Calculated properties

| Compound | Case | Theory | Remark | Result |
|---|---|---|---|---|
| elementary step *Al(N(CH$_3$)$_2$)Cl$_2$ → *Al(N(CH$_3$)$_2$)Cl + *Cl on Al$_3$Sc(111) (Al/Sc-terminated) | - | r²SCAN+rVV10//rev-vdW-DF2 | this method puts whole depositions too far uphill | reaction energy (each species adsorbed separately) -0.03 eV |
| interstitial H$_2$ molecule in a-InGaO with In:Ga = 2:1 | Fermi level at the conduction band minimum, against H2 gas | HSE06 (relaxed in HSE06) | a learned potential made the glass; not checked against measurements | standard deviation over sites beside voids of the formation energy (charge 0, where H2 stays whole) 0.11 eV |